First-principles data

PBEsol on HSE06 geometries predicts that Hg on Mg's site in MgO [Fm-3m] (charge +1, spin 1/2, about D4h symmetry) has a net unpaired spin on all mercury atoms combined of 0.22 electrons, a net unpaired spin on all magnesium atoms combined of 0.01 electrons and a net unpaired spin on all oxygen atoms combined of 0.77 electrons.